First-principles data

At the DFT-r2SCAN level, CrPtYO₆ (#163) shows a Js of 0.11 T and a Fermi-level spin polarization of 100 %. At the r2SCAN+U level, PuSrCsCl₆ (#163) shows a Js of 0.16 T. At the DFT-r2SCAN level, Fe₈ZrSc₃ (#160) shows a Js of 0.91 T and a Fermi-level spin polarization of 23 %. According to DFT-r2SCAN, V₂Pu₃N₆ (#139) has a Js of 0.51 T and a Fermi-level spin polarization of 51 %. At the DFT-r2SCAN level, InAuRh₂ (#123) shows a Js of 0.13 T and a Fermi-level spin polarization of -37 %. At the r2SCAN+rVV10 level, Cs₄N₂Br₃ (#15) shows a Js of 0.032 T. According to r2SCAN+U, Fe₄O₃F₅ (#8) has a Js of 0.086 T. According to DFT-r2SCAN, NpY₂O₆ (#71) has a Js of 0.10 T. According to DFT-r2SCAN, belovite-type NaSr₃GdP₃O₁₂F has a Js of 0.29 T. At the DFT-r2SCAN level, Mo₂PaO₈ (#8) shows a Js of 0.061 T. At the DFT-r2SCAN level, Eu₂ZnB₂O₆ (#12) shows a Js of 1.30 T. At the DFT-r2SCAN level, TlCuTcF6 (P312) shows a Js of 0.22 T. According to DFT-r2SCAN, Fe₄ZrB (#191) has a Js of 1.26 T and a Fermi-level spin polarization of -14 %. At the DFT-r2SCAN level, OsTl₃K₂O₆ (#12) shows a Js of 0.056 T and a Fermi-level spin polarization of 100 %. According to DFT-r2SCAN, Al₂Pt₅Ni (#55) has a Js of 0.14 T and a Fermi-level spin polarization of -29 %. At the r2SCAN+rVV10 level, Ag₂Br₃ (#12) shows a Js of 0.026 T and a Fermi-level spin polarization of -28 %. According to DFT-r2SCAN, Ag₂NiY₈ (#8) has a Js of 0.046 T and a Fermi-level spin polarization of -2 %. At the r2SCAN+U level, Np₂RaF₁₁ (#72) shows a Js of 0.20 T and a Fermi-level spin polarization of 100 %. At the r2SCAN+U+rVV10 level, CrKRb₂I₆ (#148) shows a Js of 0.084 T. According to DFT-r2SCAN, La4InSnO (Cmcm) has a Js of 0.028 T and a Fermi-level spin polarization of 46 %. According to DFT-r2SCAN, AcCe₅N₆ (#12) has a Js of 0.20 T and a Fermi-level spin polarization of 72 %. At the r2SCAN+U level, Mn₂Li₃Cl₈ (#12) shows a Js of 0.39 T and a Fermi-level spin polarization of 100 %. At the r2SCAN+U level, PuNa₂RbF₆ (#146) shows a Js of 0.35 T. At the r2SCAN+rVV10 level, AmTl₃Se₃ (#11) shows a Js of 0.31 T and a Fermi-level spin polarization of 100 %.